Simulation summary

When Co on the Ni site ($\mathrm{Co_{Ni}}$) in tetragonal Ag$_3$Cu$_2$NiSn$_2$ [P-4m2] (on 1 of 4 sublattice sites) is calculated with SevenNet-l3i5 (machine-learned potential), the ΔE$_{sub}$ is 0.52 eV.

We ran MACE-MPA-0 (machine-learned potential) on Ta3Mo2Rh [P4/mmm] and found that its Hill shear modulus is 91.65 GPa, its isotropic Young's modulus in the Voigt–Reuss–Hill (VRH) scheme is 245.2 GPa, its c$_{11}$ is 417.5 GPa, its c$_{12}$ is 177.9 GPa, its c$_{13}$ is 161.2 GPa and its c$_{33}$ is 427.0 GPa.

We ran PBEsol on Ba2Sn3O8 [C2/m] and found that its E$_{form}$ is -2.15 eV/atom.

When tetragonal YSc$_2$N$_3$ [P4/nmm] is calculated with PBEsol, the E$_{form}$ is -1.97 eV/atom.

When the monoclinic Ba$_2$CaWO$_6$ (010) surface [C2/m] (11.8 Å thick film) is calculated with SG4, the electron affinity χ is 2.16 eV.

We ran HSE06 on neutral antisite Al on the Cu sublattice ($\mathrm{Al_{Cu}}$) in tetragonal Ru$_2$CuAl$_3$ [P4/mmm] (cell size N$_{atoms}$ = 24) and found that its D(E) averaged from about 0.4 eV below to about 0.4 eV above E$_F$ is 0.219 states/eV per atom.

We ran PBEsol on orthorhombic FeIrB [Fdd2] (remark: without LO-TO splitting) and found that its highest phonon wavenumber at q = 0 (without LO–TO splitting) is 779 1/cm.

We ran LDA on Rb on the Ba site ($\mathrm{Rb_{Ba}}$) (5-fold site) in hexagonal Ba$_5$Al$_6$ [P-6m2] (on 1 of 15 sublattice sites) (remark: doubtful: it includes the strain energy of another functional's geometry) and found that its ΔE$_{sub}$ is 1.12 eV.